Calculated properties

Q: What does PET-OMat-S (machine-learned potential) give for Ti₂Co₂Cu (P4/mbm, no. 127)?
A: The formation energy per atom is -0.2 eV per atom.

Task: estimate the HSE06 result for a (101̄0) slab of La₃FeAl₃Si₂ (P6̄2m, no. 189) (film 18.3 angstroms in thickness).
Answer: electron work function 3.0 eV

Q: What does vdW-DF3-opt2 give for a Sr dopant on a Ca site in CaIr₂Sn₂ (Cmme, no. 67) (1-in-6 replacement) (remark: doubtful: it includes the strain energy of another functional's geometry)?
A: The substitution energy E_sub is -0.1 eV.

Q: What does r2SCAN give for a (001) slab of Ti₃V (Cmcm, no. 63) (film 8.5 angstroms in thickness)?
A: The electron work function is 4.2 eV.

Task: estimate the r2SCAN+SOC result for the (110) surface of Ca3Pd2As4 (C2/m) (8.1 Å film).
Answer: electron work function 3.7 eV

Task: estimate the HSE06 result for neutral As on the Ga site (next to 1 As and 3 Sb) in InGa₄As₂Sb₃ (Cm, no. 8) (30-atom supercell, elemental reference states) (remark: doubtful: it includes the strain energy of another functional's geometry).
Answer: E_form 2.1 eV

Task: estimate the PBEsol result for CdBe₂HgTe₄ (I4̄, no. 82).
Answer: mass density 6.370 g/cm^3, average nearest-neighbor distance 2.533 Å, lattice parameter along the a axis 6.101 Å, unit-cell parameter c 11.79 Å and average bond length from Be to its 4 closest atoms 2.442 Å

Q: What does HSE06 give for a Pd dopant on an In site in alpha′-Ag₃In (Pm3̄m, no. 221) (1-in-8 replacement) (remark: doubtful)?
A: The substitution energy E_sub is -0.4 eV.